Calculations on ordered In$_{2}$S$_{1.5}$Te$_{1.5}$ (No. 160) with DFT (LDA) yield a formation enthalpy of -0.43 eV atom⁻¹.